Relaxed structures from a DFT study of Ru at the coincidence interface of Ir(111) with N-terminated TiN(111)

They can include metastable forms and reference structures, such as a clean host or a free molecule. Learned potentials proposed many of the starting structures, and made any amorphous part.

A periodic cell (Ir92N52RuTi39), relaxed in r2SCAN with the first 42 atoms held:
184
Lattice="10.8748 0 0 -5.4374 9.4178 0 0.0246 1.0838 21.7513" pbc="T T T"
Ti 7.55 0.943 17.796
Ti -0.409 1.743 17.827
Ti 2.505 2.425 17.762
Ti 5.468 3.04 17.786
Ti 0.479 4.67 17.812
Ti 3.389 5.272 17.8
Ti 1.255 7.512 17.805
Ti 4.16 8.182 17.803
Ti -3.866 8.955 17.81
Ti -0.899 9.644 17.826
Ti 8.428 3.881 17.874
Ti 6.262 5.952 17.871
Ti -1.74 6.808 17.893
N 5.825 1.366 18.747
N 0.884 2.955 18.691
N 3.794 3.553 18.684
N -2.586 10.158 18.69
N 8.801 2.199 18.814
N 6.695 4.219 18.769
N -1.159 5.136 18.775
N 1.765 5.807 18.752
N 4.616 6.474 18.802
N -3.465 7.292 18.777
N -0.461 7.974 18.8
N 5.375 9.483 18.754
N 2.506 8.688 18.97
Ir 9.23 3.09 20.644
Ir 5.172 5.687 20.643
Ir -1.414 7.909 20.645
Ir 1.109 3.146 20.675
Ir 3.842 3.274 20.67
Ir 6.533 3.368 20.664
Ir -0.319 5.431 20.665
Ir 2.393 5.567 20.666
Ir 1.184 7.924 20.712
Ir 3.858 7.929 20.713
Ir 6.763 7.881 20.669
Ir 2.51 10.25 20.707
Ir 5.287 10.157 20.667
Ir -2.848 10.258 20.674
Ir -0.138 10.369 20.663
Ir 7.953 5.562 20.823
Ir -0.23 1.308 1.114
Ir 2.493 1.341 1.105
Ir 7.892 1.319 1.109
Ir 5.187 1.369 1.112
Ir 1.111 3.66 1.114
Ir 3.826 3.704 1.115
Ir -0.197 6.027 1.113
Ir 2.488 6.028 1.142
Ir 5.219 6.075 1.108
Ir -4.26 8.4 1.111
Ir -1.557 8.413 1.119
Ir 1.126 8.407 1.14
Ir 3.868 8.393 1.135
Ir -1.599 3.645 1.153
Ir 6.526 3.717 1.151
Ir -2.893 6.066 1.155
Ir 6.568 0.549 3.323
Ir 9.288 0.545 3.328
Ir 1.129 0.558 3.335
Ir -0.236 2.902 3.335
Ir 2.482 2.908 3.345
Ir 7.925 2.897 3.342
Ir 1.141 5.26 3.338
Ir 3.864 5.271 3.343
Ir 6.581 5.258 3.335
Ir 2.502 7.615 3.329
Ir 5.224 7.617 3.321
Ir 3.839 0.561 3.351
Ir 5.213 2.901 3.353
Ir -1.585 5.254 3.361
Ir -2.945 7.614 3.355
Ir -0.215 7.621 3.356
Ir 1.135 2.124 5.573
Ir 3.843 2.126 5.57
Ir 6.562 2.116 5.563
Ir 9.291 2.114 5.565
Ir -0.208 4.477 5.561
Ir 2.505 4.485 5.552
Ir 5.22 4.466 5.558
Ir 7.946 4.466 5.575
Ir -1.578 6.83 5.552
Ir 1.142 6.837 5.563
Ir 3.865 6.825 5.57
Ir 6.58 6.818 5.558
Ir -2.956 9.19 5.567
Ir -0.241 9.191 5.566
Ir 2.49 9.186 5.565
Ir 5.208 9.182 5.56
Ir -0.246 1.335 7.779
Ir 7.913 1.313 7.782
Ir 2.461 1.364 7.848
Ir 5.161 1.354 7.793
Ir 6.581 3.646 7.795
Ir -1.549 3.665 7.776
Ir 1.203 3.741 7.79
Ir 3.888 3.699 7.767
Ir -2.923 6.018 7.774
Ir 5.229 5.967 7.785
Ir -0.205 6.075 7.776
Ir 2.536 6.085 7.787
Ir -4.342 8.377 7.777
Ir -1.636 8.421 7.793
Ir 1.117 8.434 7.779
Ir 3.865 8.401 7.777
Ir 6.405 0.701 9.938
Ir 8.166 2.714 9.947
Ir 0.009 2.923 9.946
Ir 2.751 3.123 9.938
Ir 6.698 5.062 9.935
Ir -1.495 5.218 9.937
Ir 1.225 5.408 9.937
Ir -3.032 7.539 9.939
Ir -0.289 7.717 9.93
Ir 2.503 7.858 9.933
Ru 3.614 0.554 9.982
Ir 5.106 7.343 9.951
Ir -4.632 9.797 9.962
N 5.892 1.404 11.747
N 3.721 3.608 11.661
N 4.62 6.564 11.745
N 8.744 2.16 11.783
N 0.763 2.871 11.813
N 6.657 4.4 11.803
N 1.646 5.76 11.847
N 2.553 8.675 11.76
N 5.433 9.458 11.765
N 2.965 0.677 11.859
N -1.302 5.087 11.914
N -3.319 7.272 11.897
N -0.384 7.929 11.903
Ti 4.229 1.923 12.635
Ti 4.937 4.845 12.629
Ti 7.081 2.688 12.707
Ti 2.063 4.046 12.684
Ti 2.925 6.994 12.731
Ti 1.273 1.17 12.758
Ti -0.891 3.36 12.776
Ti 7.898 5.581 12.812
Ti -0.003 6.233 12.8
Ti 5.848 7.76 12.766
Ti -2.035 8.437 12.798
Ti 0.896 9.16 12.767
Ti 3.771 9.911 12.787
N 5.428 3.128 14.044
N 7.524 0.954 14.076
N -0.435 1.696 14.086
N 2.502 2.419 14.062
N 8.347 3.859 14.111
N 0.407 4.586 14.115
N 3.361 5.304 14.051
N 6.266 6.042 14.108
N 1.268 7.48 14.108
N 4.187 8.209 14.075
N -3.772 8.937 14.115
N -0.828 9.654 14.098
N -1.681 6.759 14.154
Ti 3.779 3.621 15.218
Ti 5.859 1.403 15.262
Ti 8.738 2.157 15.297
Ti 0.8 2.907 15.264
Ti 6.68 4.334 15.294
Ti -1.269 5.078 15.333
Ti 1.715 5.8 15.283
Ti 4.62 6.538 15.281
Ti -3.364 7.262 15.326
Ti -0.392 7.949 15.324
Ti 2.526 8.676 15.295
Ti 5.398 9.445 15.293
Ti -2.51 10.144 15.266
N 1.242 1.216 16.448
N 4.181 1.919 16.432
N 2.107 4.106 16.436
N 7.106 2.636 16.484
N -0.843 3.386 16.484
N 5.019 4.817 16.461
N 7.936 5.55 16.525
N 0.017 6.286 16.496
N 2.933 7.001 16.498
N 5.832 7.73 16.494
N -2.099 8.451 16.486
N 0.843 9.168 16.501
N 3.753 9.898 16.508

A periodic cell (Ir92N52RuTi39), relaxed in r2SCAN with the first 42 atoms held:
184
Lattice="10.8748 0 0 -5.4374 9.4178 0 0.0246 1.0838 21.7513" pbc="T T T"
Ti 7.55 0.943 17.796
Ti -0.409 1.743 17.827
Ti 2.505 2.425 17.762
Ti 5.468 3.04 17.786
Ti 0.479 4.67 17.812
Ti 3.389 5.272 17.8
Ti 1.255 7.512 17.805
Ti 4.16 8.182 17.803
Ti -3.866 8.955 17.81
Ti -0.899 9.644 17.826
Ti 8.428 3.881 17.874
Ti 6.262 5.952 17.871
Ti -1.74 6.808 17.893
N 5.825 1.366 18.747
N 0.884 2.955 18.691
N 3.794 3.553 18.684
N -2.586 10.158 18.69
N 8.801 2.199 18.814
N 6.695 4.219 18.769
N -1.159 5.136 18.775
N 1.765 5.807 18.752
N 4.616 6.474 18.802
N -3.465 7.292 18.777
N -0.461 7.974 18.8
N 5.375 9.483 18.754
N 2.506 8.688 18.97
Ir 9.23 3.09 20.644
Ir 5.172 5.687 20.643
Ir -1.414 7.909 20.645
Ir 1.109 3.146 20.675
Ir 3.842 3.274 20.67
Ir 6.533 3.368 20.664
Ir -0.319 5.431 20.665
Ir 2.393 5.567 20.666
Ir 1.184 7.924 20.712
Ir 3.858 7.929 20.713
Ir 6.763 7.881 20.669
Ir 2.51 10.25 20.707
Ir 5.287 10.157 20.667
Ir -2.848 10.258 20.674
Ir -0.138 10.369 20.663
Ir 7.953 5.562 20.823
Ir -0.231 1.308 1.114
Ir 2.492 1.341 1.105
Ir 7.89 1.319 1.108
Ir 5.185 1.37 1.112
Ir -1.601 3.644 1.149
Ir 1.109 3.662 1.114
Ir 3.824 3.705 1.115
Ir -0.199 6.027 1.113
Ir 2.486 6.028 1.141
Ir 5.218 6.074 1.108
Ir -4.261 8.401 1.112
Ir -1.558 8.413 1.118
Ir 1.124 8.407 1.14
Ir 3.866 8.393 1.135
Ir 6.525 3.718 1.15
Ir -2.894 6.065 1.155
Ir 6.565 0.549 3.323
Ir 9.285 0.545 3.328
Ir 1.126 0.558 3.333
Ir 3.836 0.56 3.35
Ir -0.24 2.901 3.332
Ir 2.477 2.91 3.343
Ir 7.923 2.898 3.342
Ir 1.136 5.262 3.339
Ir 3.861 5.272 3.343
Ir 6.58 5.258 3.335
Ir 2.501 7.616 3.325
Ir 5.222 7.618 3.321
Ir 5.211 2.902 3.352
Ir -1.586 5.255 3.364
Ir -2.948 7.615 3.351
Ir -0.218 7.621 3.357
Ir 1.129 2.127 5.573
Ir 3.837 2.129 5.566
Ir 6.556 2.115 5.566
Ir 9.285 2.116 5.564
Ir -0.211 4.484 5.566
Ir 2.499 4.49 5.551
Ir 5.217 4.469 5.557
Ir 7.943 4.467 5.574
Ir -1.576 6.831 5.563
Ir 1.133 6.836 5.571
Ir 3.86 6.828 5.569
Ir 6.577 6.818 5.557
Ir -2.961 9.191 5.567
Ir -0.245 9.191 5.564
Ir 2.486 9.186 5.564
Ir 5.203 9.182 5.56
Ir -0.256 1.338 7.778
Ir 7.907 1.313 7.78
Ir 2.441 1.376 7.815
Ir 5.156 1.358 7.783
Ir 6.578 3.649 7.795
Ir -1.547 3.675 7.775
Ir 3.88 3.704 7.76
Ir 1.191 3.761 7.788
Ir -2.913 6.014 7.771
Ir 5.226 5.969 7.782
Ru -0.212 6.075 7.782
Ir 2.518 6.091 7.779
Ir -4.345 8.376 7.775
Ir -1.631 8.403 7.784
Ir 1.103 8.425 7.779
Ir 3.859 8.401 7.775
Ir 6.382 0.711 9.935
Ir 8.163 2.71 9.945
Ir 0.008 2.927 9.945
Ir 2.747 3.137 9.937
Ir 6.7 5.064 9.935
Ir -1.498 5.219 9.93
Ir 1.22 5.404 9.928
Ir 5.097 7.342 9.947
Ir -3.043 7.524 9.938
Ir -0.286 7.711 9.929
Ir 2.495 7.869 9.933
Ir 3.601 0.567 9.97
Ir -4.642 9.795 9.959
N 3.724 3.612 11.662
N 4.623 6.564 11.745
N 5.913 1.406 11.761
N 8.749 2.159 11.781
N 0.769 2.87 11.811
N 6.662 4.401 11.804
N 1.645 5.758 11.845
N 2.555 8.674 11.762
N 5.436 9.457 11.767
N 2.976 0.673 11.866
N -1.297 5.088 11.912
N -3.316 7.271 11.899
N -0.377 7.921 11.907
Ti 4.239 1.925 12.618
Ti 4.942 4.848 12.632
Ti 7.093 2.692 12.714
Ti 2.067 4.048 12.689
Ti 2.927 6.992 12.727
Ti 1.272 1.171 12.757
Ti -0.886 3.36 12.773
Ti 7.903 5.58 12.815
Ti 0.002 6.228 12.802
Ti 5.851 7.76 12.765
Ti -2.027 8.429 12.804
Ti 0.899 9.156 12.771
Ti 3.771 9.91 12.79
N 5.43 3.126 14.043
N 7.53 0.952 14.079
N -0.43 1.697 14.084
N 2.506 2.418 14.061
N 8.35 3.858 14.111
N 0.411 4.584 14.116
N 3.363 5.304 14.051
N 6.268 6.041 14.109
N 1.272 7.479 14.11
N 4.189 8.208 14.075
N -3.77 8.936 14.114
N -0.824 9.653 14.1
N -1.678 6.758 14.155
Ti 3.783 3.619 15.218
Ti 5.862 1.402 15.262
Ti 8.743 2.157 15.298
Ti 0.802 2.906 15.265
Ti 6.683 4.335 15.297
Ti -1.268 5.078 15.333
Ti 1.718 5.8 15.284
Ti 4.622 6.537 15.28
Ti -3.364 7.262 15.327
Ti -0.388 7.947 15.328
Ti 2.53 8.676 15.296
Ti 5.402 9.444 15.293
Ti -2.506 10.145 15.262
N 1.244 1.216 16.448
N 4.183 1.919 16.432
N 2.109 4.106 16.436
N 7.108 2.636 16.484
N -0.841 3.385 16.485
N 5.021 4.816 16.461
N 7.938 5.55 16.526
N 0.019 6.285 16.497
N 2.935 7 16.499
N 5.833 7.73 16.494
N -2.097 8.45 16.486
N 0.845 9.168 16.502
N 3.755 9.898 16.508

A periodic cell (Ir92N52RuTi39), relaxed in r2SCAN with the first 42 atoms held:
184
Lattice="10.8748 0 0 -5.4374 9.4178 0 0.0246 1.0838 21.7513" pbc="T T T"
Ti 7.55 0.943 17.796
Ti -0.409 1.743 17.827
Ti 2.505 2.425 17.762
Ti 5.468 3.04 17.786
Ti 0.479 4.67 17.812
Ti 3.389 5.272 17.8
Ti 1.255 7.512 17.805
Ti 4.16 8.182 17.803
Ti -3.866 8.955 17.81
Ti -0.899 9.644 17.826
Ti 8.428 3.881 17.874
Ti 6.262 5.952 17.871
Ti -1.74 6.808 17.893
N 5.825 1.366 18.747
N 0.884 2.955 18.691
N 3.794 3.553 18.684
N -2.586 10.158 18.69
N 8.801 2.199 18.814
N 6.695 4.219 18.769
N -1.159 5.136 18.775
N 1.765 5.807 18.752
N 4.616 6.474 18.802
N -3.465 7.292 18.777
N -0.461 7.974 18.8
N 5.375 9.483 18.754
N 2.506 8.688 18.97
Ir 9.23 3.09 20.644
Ir 5.172 5.687 20.643
Ir -1.414 7.909 20.645
Ir 1.109 3.146 20.675
Ir 3.842 3.274 20.67
Ir 6.533 3.368 20.664
Ir -0.319 5.431 20.665
Ir 2.393 5.567 20.666
Ir 1.184 7.924 20.712
Ir 3.858 7.929 20.713
Ir 6.763 7.881 20.669
Ir 2.51 10.25 20.707
Ir 5.287 10.157 20.667
Ir -2.848 10.258 20.674
Ir -0.138 10.369 20.663
Ir 7.953 5.562 20.823
Ir -0.231 1.309 1.113
Ir 2.492 1.341 1.104
Ir 7.89 1.319 1.108
Ir 5.185 1.37 1.112
Ir -1.6 3.643 1.149
Ir 1.109 3.661 1.115
Ir 3.824 3.705 1.115
Ir -0.199 6.027 1.112
Ir 2.485 6.028 1.141
Ir 5.218 6.075 1.108
Ir -4.261 8.4 1.112
Ir -1.558 8.414 1.118
Ir 1.125 8.407 1.14
Ir 3.865 8.394 1.135
Ir 6.525 3.717 1.15
Ir -2.895 6.065 1.155
Ir 9.285 0.546 3.329
Ir 1.126 0.558 3.329
Ir 3.835 0.561 3.349
Ir 6.565 0.55 3.322
Ir -0.239 2.903 3.338
Ir 2.477 2.911 3.344
Ir 7.923 2.898 3.342
Ir 1.137 5.261 3.339
Ir 3.863 5.273 3.339
Ir 6.578 5.258 3.335
Ir 2.5 7.614 3.33
Ir 5.221 7.618 3.321
Ir 5.21 2.903 3.353
Ir -1.589 5.255 3.358
Ir -2.948 7.614 3.353
Ir -0.218 7.622 3.356
Ir 1.131 2.132 5.58
Ir 3.835 2.128 5.565
Ir 6.555 2.117 5.567
Ir 9.286 2.117 5.565
Ir -0.208 4.476 5.566
Ir 2.495 4.486 5.559
Ir 5.215 4.467 5.559
Ir 7.942 4.467 5.574
Ir -1.582 6.834 5.554
Ir 1.137 6.837 5.562
Ir 3.861 6.826 5.57
Ir 6.575 6.818 5.558
Ir -2.962 9.192 5.566
Ir -0.246 9.192 5.564
Ir 2.487 9.187 5.565
Ir 5.204 9.183 5.558
Ir -0.248 1.345 7.776
Ir 7.91 1.314 7.782
Ir 2.436 1.39 7.819
Ir 5.154 1.361 7.783
Ir 6.577 3.648 7.796
Ir -1.542 3.667 7.776
Ir 3.866 3.703 7.754
Ru 1.198 3.752 7.797
Ir -2.927 6.015 7.771
Ir 5.222 5.969 7.783
Ir -0.203 6.066 7.775
Ir 2.523 6.073 7.78
Ir -4.346 8.38 7.775
Ir -1.638 8.413 7.784
Ir 1.113 8.435 7.778
Ir 3.86 8.404 7.777
Ir 6.382 0.712 9.934
Ir 8.159 2.712 9.947
Ir 0.004 2.929 9.935
Ir 2.728 3.119 9.935
Ir 6.701 5.065 9.936
Ir -1.496 5.218 9.937
Ir 1.22 5.409 9.926
Ir 5.098 7.344 9.948
Ir -3.043 7.527 9.937
Ir -0.285 7.711 9.934
Ir 2.497 7.869 9.932
Ir 3.603 0.567 9.97
Ir -4.643 9.8 9.958
N 3.723 3.611 11.66
N 4.623 6.564 11.744
N 5.914 1.407 11.761
N 8.75 2.162 11.782
N 0.767 2.871 11.806
N 6.661 4.4 11.805
N 1.649 5.753 11.846
N 2.556 8.673 11.763
N 5.436 9.457 11.766
N 2.976 0.674 11.867
N -1.299 5.085 11.914
N -3.315 7.272 11.899
N -0.378 7.925 11.906
Ti 4.24 1.926 12.618
Ti 4.941 4.848 12.628
Ti 7.093 2.691 12.715
Ti 2.068 4.044 12.683
Ti 2.927 6.992 12.727
Ti 1.272 1.17 12.755
Ti -0.886 3.36 12.781
Ti 7.902 5.581 12.813
Ti 0.003 6.228 12.8
Ti 5.85 7.76 12.765
Ti -2.028 8.429 12.806
Ti 0.9 9.157 12.771
Ti 3.771 9.912 12.789
N 5.43 3.126 14.044
N 7.53 0.953 14.079
N -0.43 1.696 14.084
N 2.506 2.418 14.06
N 8.35 3.858 14.113
N 0.411 4.585 14.115
N 3.364 5.303 14.052
N 6.268 6.041 14.109
N 1.272 7.478 14.109
N 4.19 8.207 14.075
N -3.77 8.937 14.114
N -0.823 9.653 14.101
N -1.677 6.757 14.154
Ti 3.783 3.62 15.217
Ti 5.862 1.401 15.263
Ti 8.743 2.156 15.3
Ti 0.803 2.906 15.265
Ti 6.683 4.335 15.296
Ti -1.269 5.079 15.334
Ti 1.718 5.799 15.283
Ti 4.622 6.538 15.28
Ti -3.364 7.262 15.327
Ti -0.388 7.946 15.327
Ti 2.53 8.675 15.296
Ti 5.402 9.445 15.293
Ti -2.506 10.145 15.263
N 1.244 1.216 16.448
N 4.183 1.919 16.432
N 2.109 4.106 16.436
N 7.107 2.636 16.485
N -0.841 3.385 16.485
N 5.02 4.816 16.461
N 7.938 5.55 16.526
N 0.019 6.285 16.497
N 2.935 7 16.499
N 5.833 7.729 16.494
N -2.097 8.45 16.486
N 0.845 9.168 16.502
N 3.755 9.898 16.508

A periodic cell (Ir92N52RuTi39), relaxed in r2SCAN with the first 42 atoms held:
184
Lattice="10.8748 0 0 -5.4374 9.4178 0 0.0246 1.0838 21.7513" pbc="T T T"
Ti 7.55 0.943 17.796
Ti -0.409 1.743 17.827
Ti 2.505 2.425 17.762
Ti 5.468 3.04 17.786
Ti 0.479 4.67 17.812
Ti 3.389 5.272 17.8
Ti 1.255 7.512 17.805
Ti 4.16 8.182 17.803
Ti -3.866 8.955 17.81
Ti -0.899 9.644 17.826
Ti 8.428 3.881 17.874
Ti 6.262 5.952 17.871
Ti -1.74 6.808 17.893
N 5.825 1.366 18.747
N 0.884 2.955 18.691
N 3.794 3.553 18.684
N -2.586 10.158 18.69
N 8.801 2.199 18.814
N 6.695 4.219 18.769
N -1.159 5.136 18.775
N 1.765 5.807 18.752
N 4.616 6.474 18.802
N -3.465 7.292 18.777
N -0.461 7.974 18.8
N 5.375 9.483 18.754
N 2.506 8.688 18.97
Ir 9.23 3.09 20.644
Ir 5.172 5.687 20.643
Ir -1.414 7.909 20.645
Ir 1.109 3.146 20.675
Ir 3.842 3.274 20.67
Ir 6.533 3.368 20.664
Ir -0.319 5.431 20.665
Ir 2.393 5.567 20.666
Ir 1.184 7.924 20.712
Ir 3.858 7.929 20.713
Ir 6.763 7.881 20.669
Ir 2.51 10.25 20.707
Ir 5.287 10.157 20.667
Ir -2.848 10.258 20.674
Ir -0.138 10.369 20.663
Ir 7.953 5.562 20.823
Ir -0.231 1.309 1.114
Ir 2.492 1.341 1.104
Ir 7.891 1.319 1.108
Ir 5.186 1.37 1.111
Ir -1.6 3.643 1.149
Ir 1.109 3.662 1.114
Ir 3.825 3.705 1.115
Ir 6.524 3.718 1.15
Ir -0.199 6.027 1.112
Ir 2.486 6.028 1.142
Ir 5.218 6.075 1.108
Ir -4.26 8.4 1.112
Ir -1.558 8.414 1.119
Ir 1.125 8.407 1.14
Ir 3.866 8.393 1.135
Ir -2.894 6.066 1.154
Ir 9.284 0.546 3.328
Ir 1.125 0.559 3.329
Ir 6.566 0.551 3.319
Ir -0.24 2.903 3.336
Ir 2.478 2.909 3.343
Ir 7.922 2.897 3.341
Ir 1.136 5.262 3.338
Ir 3.862 5.272 3.343
Ir 6.579 5.258 3.335
Ir 2.498 7.616 3.33
Ir 5.222 7.618 3.322
Ir 3.836 0.56 3.351
Ir 5.211 2.901 3.352
Ir -1.588 5.253 3.358
Ir -2.947 7.615 3.356
Ir -0.219 7.622 3.357
Ir 1.13 2.125 5.572
Ir 3.837 2.127 5.566
Ir 6.554 2.114 5.566
Ir 9.284 2.115 5.565
Ir -0.213 4.48 5.56
Ir 2.5 4.489 5.551
Ir 5.217 4.467 5.557
Ir 7.942 4.467 5.575
Ir -1.582 6.84 5.562
Ir 1.136 6.841 5.564
Ir 3.86 6.829 5.571
Ir 6.577 6.819 5.557
Ir -2.957 9.189 5.573
Ir -0.252 9.19 5.572
Ir 2.485 9.188 5.564
Ir 5.203 9.183 5.558
Ir -0.253 1.336 7.778
Ir 5.147 1.347 7.782
Ir 7.906 1.312 7.781
Ir 2.448 1.363 7.811
Ir 6.576 3.648 7.796
Ir -1.555 3.667 7.775
Ir 1.196 3.747 7.787
Ir 3.881 3.701 7.76
Ir -2.924 6.027 7.77
Ir 5.225 5.971 7.782
Ir -0.214 6.086 7.776
Ir 2.53 6.09 7.785
Ir -4.333 8.378 7.775
Ru -1.637 8.407 7.791
Ir 1.099 8.438 7.78
Ir 3.86 8.402 7.774
Ir 6.379 0.712 9.934
Ir 8.161 2.711 9.946
Ir 0.007 2.925 9.944
Ir 2.746 3.13 9.936
Ir 6.701 5.066 9.935
Ir -1.497 5.222 9.937
Ir 1.222 5.407 9.933
Ir 5.098 7.341 9.948
Ir -3.047 7.526 9.932
Ir -0.287 7.712 9.928
Ir 2.498 7.873 9.931
Ir 3.604 0.568 9.965
Ir -4.64 9.794 9.96
N 3.723 3.61 11.662
N 4.623 6.563 11.745
N 5.91 1.407 11.761
N 8.748 2.159 11.782
N 0.767 2.869 11.811
N 6.66 4.4 11.804
N 1.647 5.758 11.845
N 2.555 8.674 11.763
N 5.436 9.456 11.766
N 2.976 0.67 11.866
N -1.3 5.086 11.913
N -3.313 7.274 11.901
N -0.383 7.926 11.904
Ti 4.237 1.924 12.622
Ti 4.941 4.847 12.631
Ti 7.091 2.691 12.714
Ti 2.065 4.046 12.685
Ti 2.927 6.992 12.729
Ti 1.272 1.17 12.756
Ti -0.887 3.359 12.776
Ti 7.901 5.582 12.812
Ti 0 6.23 12.802
Ti 5.851 7.759 12.765
Ti -2.029 8.43 12.808
Ti 0.898 9.156 12.768
Ti 3.771 9.91 12.79
N 5.429 3.126 14.044
N 7.529 0.953 14.079
N -0.431 1.696 14.085
N 2.505 2.418 14.06
N 8.349 3.859 14.112
N 0.41 4.585 14.115
N 3.362 5.303 14.051
N 6.267 6.041 14.108
N 1.271 7.479 14.108
N 4.19 8.208 14.075
N -3.771 8.937 14.115
N -0.824 9.654 14.102
N -1.678 6.757 14.155
Ti 3.782 3.62 15.218
Ti 5.862 1.402 15.263
Ti 8.742 2.156 15.299
Ti 0.802 2.907 15.264
Ti 6.682 4.335 15.296
Ti -1.268 5.078 15.333
Ti 1.717 5.799 15.283
Ti 4.621 6.538 15.28
Ti -3.364 7.261 15.328
Ti -0.388 7.947 15.328
Ti 2.529 8.675 15.295
Ti 5.401 9.444 15.293
Ti -2.507 10.145 15.264
N 1.243 1.216 16.448
N 4.182 1.919 16.432
N 2.109 4.106 16.436
N 7.107 2.636 16.484
N -0.841 3.385 16.485
N 5.02 4.816 16.461
N 7.937 5.55 16.526
N 0.019 6.285 16.497
N 2.934 7 16.499
N 5.833 7.729 16.494
N -2.097 8.45 16.486
N 0.845 9.168 16.502
N 3.755 9.898 16.508

A periodic cell (Ir92N52RuTi39), relaxed in r2SCAN with the first 42 atoms held:
184
Lattice="10.8748 0 0 -5.4374 9.4178 0 0.0246 1.0838 21.7513" pbc="T T T"
Ti 7.55 0.943 17.796
Ti -0.409 1.743 17.827
Ti 2.505 2.425 17.762
Ti 5.468 3.04 17.786
Ti 0.479 4.67 17.812
Ti 3.389 5.272 17.8
Ti 1.255 7.512 17.805
Ti 4.16 8.182 17.803
Ti -3.866 8.955 17.81
Ti -0.899 9.644 17.826
Ti 8.428 3.881 17.874
Ti 6.262 5.952 17.871
Ti -1.74 6.808 17.893
N 5.825 1.366 18.747
N 0.884 2.955 18.691
N 3.794 3.553 18.684
N -2.586 10.158 18.69
N 8.801 2.199 18.814
N 6.695 4.219 18.769
N -1.159 5.136 18.775
N 1.765 5.807 18.752
N 4.616 6.474 18.802
N -3.465 7.292 18.777
N -0.461 7.974 18.8
N 5.375 9.483 18.754
N 2.506 8.688 18.97
Ir 9.23 3.09 20.644
Ir 5.172 5.687 20.643
Ir -1.414 7.909 20.645
Ir 1.109 3.146 20.675
Ir 3.842 3.274 20.67
Ir 6.533 3.368 20.664
Ir -0.319 5.431 20.665
Ir 2.393 5.567 20.666
Ir 1.184 7.924 20.712
Ir 3.858 7.929 20.713
Ir 6.763 7.881 20.669
Ir 2.51 10.25 20.707
Ir 5.287 10.157 20.667
Ir -2.848 10.258 20.674
Ir -0.138 10.369 20.663
Ir 7.953 5.562 20.823
Ir -0.23 1.309 1.114
Ir 2.493 1.342 1.105
Ir 7.892 1.319 1.108
Ir 5.187 1.371 1.113
Ir -1.599 3.644 1.149
Ir 1.11 3.662 1.114
Ir 3.826 3.706 1.117
Ir -0.197 6.028 1.113
Ir 2.487 6.03 1.142
Ir 5.22 6.077 1.109
Ir -4.259 8.402 1.112
Ir -1.557 8.415 1.119
Ir 1.126 8.408 1.141
Ir 3.868 8.394 1.135
Ir 6.528 3.719 1.153
Ir -2.893 6.066 1.155
Ir 9.288 0.547 3.33
Ir 1.128 0.561 3.335
Ir 6.568 0.552 3.323
Ir -0.237 2.904 3.336
Ir 2.481 2.911 3.343
Ir 7.925 2.899 3.342
Ir 1.14 5.263 3.338
Ir 3.864 5.274 3.344
Ir 6.58 5.261 3.335
Ir 2.503 7.617 3.33
Ir 5.224 7.621 3.323
Ir 3.839 0.563 3.35
Ir 5.214 2.905 3.354
Ir -1.585 5.256 3.362
Ir -2.945 7.617 3.355
Ir -0.215 7.624 3.356
Ir 1.134 2.127 5.575
Ir 3.846 2.133 5.563
Ir 6.56 2.119 5.568
Ir 9.289 2.117 5.564
Ir -0.209 4.479 5.56
Ir 2.504 4.491 5.553
Ir 5.22 4.473 5.562
Ir 7.944 4.468 5.575
Ir -1.579 6.836 5.554
Ir 1.143 6.841 5.563
Ir 3.866 6.831 5.573
Ir 6.58 6.822 5.557
Ir -2.957 9.194 5.567
Ir -0.24 9.194 5.564
Ir 2.492 9.19 5.567
Ir 5.208 9.186 5.563
Ir -0.239 1.331 7.81
Ir 7.915 1.318 7.783
Ir 2.452 1.377 7.812
Ir 5.16 1.361 7.79
Ir -1.549 3.665 7.776
Ir 1.2 3.748 7.788
Ir 3.884 3.705 7.765
Ir 6.58 3.653 7.797
Ir -2.926 6.02 7.771
Ir 5.23 5.98 7.789
Ir -0.205 6.076 7.776
Ir 2.537 6.091 7.787
Ir -4.345 8.395 7.794
Ir -1.633 8.413 7.783
Ir 1.116 8.44 7.78
Ir 3.866 8.41 7.785
Ir 6.402 0.707 9.937
Ir 8.159 2.717 9.948
Ir -0.003 2.931 9.938
Ir 2.729 3.122 9.938
Ir 6.704 5.071 9.938
Ir -1.496 5.223 9.939
Ir 1.225 5.409 9.935
Ir -3.038 7.528 9.937
Ir -0.283 7.712 9.934
Ir 2.5 7.866 9.934
Ir 3.597 0.56 9.97
Ir 5.108 7.371 9.957
Ru -4.59 9.813 9.974
N 3.719 3.608 11.656
N 4.624 6.563 11.741
N 5.908 1.404 11.757
N 8.745 2.16 11.783
N 0.764 2.85 11.8
N 6.658 4.399 11.803
N 1.648 5.755 11.847
N 2.554 8.671 11.764
N 5.437 9.456 11.751
N 2.943 0.67 11.856
N -1.301 5.085 11.914
N -3.318 7.27 11.898
N -0.38 7.925 11.906
Ti 4.225 1.916 12.607
Ti 4.936 4.844 12.627
Ti 7.086 2.689 12.713
Ti 2.058 4.036 12.68
Ti 2.926 6.989 12.73
Ti 1.261 1.165 12.797
Ti -0.887 3.357 12.774
Ti 7.899 5.58 12.813
Ti 0 6.228 12.8
Ti 5.849 7.762 12.765
Ti -2.031 8.43 12.804
Ti 0.9 9.157 12.769
Ti 3.777 9.909 12.779
N 5.426 3.123 14.04
N 7.527 0.95 14.078
N -0.436 1.694 14.086
N 2.505 2.419 14.059
N 8.347 3.857 14.111
N 0.409 4.581 14.112
N 3.362 5.303 14.05
N 6.265 6.039 14.109
N 1.27 7.477 14.108
N 4.188 8.206 14.075
N -3.772 8.932 14.116
N -0.83 9.654 14.096
N -1.679 6.757 14.153
Ti 3.778 3.615 15.212
Ti 5.856 1.403 15.26
Ti 8.743 2.153 15.294
Ti 0.798 2.908 15.267
Ti 6.681 4.334 15.296
Ti -1.272 5.077 15.332
Ti 1.717 5.798 15.282
Ti 4.621 6.534 15.281
Ti -3.366 7.265 15.323
Ti -0.39 7.945 15.326
Ti 2.527 8.674 15.294
Ti 5.397 9.44 15.298
Ti -2.509 10.142 15.265
N 1.242 1.215 16.449
N 4.182 1.918 16.432
N 2.107 4.105 16.436
N 7.105 2.635 16.482
N -0.843 3.385 16.485
N 5.019 4.815 16.459
N 7.936 5.547 16.525
N 0.018 6.285 16.496
N 2.933 6.999 16.498
N 5.832 7.728 16.495
N -2.097 8.449 16.486
N 0.843 9.167 16.5
N 3.753 9.896 16.509
